Formula	Space group	System	Theory	Remark	Result
In6PAs4Sb	P3m1, #156	-	MS1	-	volume 29 Å³ per atom
Zn3RuFe2	P4/mmm, #123	using the Fe2RuAl3 cell parameters	HSE	doubtful: it relaxed to a cell whose proportions differ from the given one's by over 8%	computed band gap 0.0 eV
V2In	I4/mmm	-	r²SCAN	-	resistivity at 300 K 17 μΩ cm
Y2Ni2Si	Immm	on the lattice of Sc2Ni2Si	r²SCAN	-	electron-phonon coupling constant λ 0.311; electrons' mean free path at 300 K 6.622 nm